Computed values

At the a mean-field microkinetic model on rev-vdW-DF2 (worse than guessing on published processes) level, thermal ALD of Rh on Rh(111) from RhCp(CO)2, then NH3 (doses: 10 Pa for 2 s then 100 Pa for 10 s, with 5 s purges) (remark: this model missed its lab check; the model has no sink for the precursor's carbon, so any that stays limits growth; no growth of Rh, with solid C favoured; that may be false, as this functional puts deposition too far uphill) shows a net areal density of Rh atoms added per cycle at 200 °C of 0.00 atoms/nm², a net areal density of Rh atoms added per cycle at 300 °C of 0.00 atoms/nm² and a net areal density of Rh atoms added per cycle at 400 °C of 0.023 atoms/nm².

At the a mean-field microkinetic model on rev-vdW-DF2 (worse than guessing on published processes) level, RhSi thermal ALD with sequential [RhCl(PF₃)₂]2 and SiH₄ pulses on Si-terminated RhSi(011) (MnP-type cell with b < a < c) (doses: 10 Pa for 2 s then 100 Pa for 10 s, with 5 s purges) (remark: this model missed its lab check; growth from the precursor alone may be false; some by-products' volatility is assumed; saturation is unsure, as dense layers rebuild the surface; unlimited, CVD-like growth from an endless supply of gas; the amount may depend on the film's assumed reach) shows a net areal density of Rh atoms added per cycle at 400 °C of 33 atoms/nm² and a net areal density of Si atoms added per cycle at 400 °C of 44 atoms/nm².